Computed values

Compound; Symmetry; Case; Functional; Result
spinel SnGe2N4; -; -; PET-MAD-S 1.6 (machine-learned potential); "polycrystalline shear modulus in the Voigt-Reuss-Hill approximation 130.4 GPa; VRH Young's modulus 324.8 GPa; elastic tensor component C11 306.4 GPa; elastic tensor component C12 165.2 GPa; elastic tensor component C44 196.5 GPa; highest Γ-point phonon frequency of the simulation cell 864.4 cm^-1"
Pt5ZrAs; P4/mmm; Sn substitutional on As, site fraction 1/4; r²SCAN+D3(BJ); substitutional energy -0.2 eV